Task: estimate the mBEEF result for LaAgO (P4/nmm).
Answer: volume per atom 22 Å^3/atom